Simulation summary

## Al2Sc (space group Fd-3m), Al self-interstitial
RPBE + transition-state theory with r2SCAN vibrations results
remark: the same calculation in r2SCAN missed its lab check on diffusion in compounds; a lower path may exist
log₁₀ of the defect's own diffusivity (cm²/s, not multiplied by defect concentration) at 300 °C: -2.8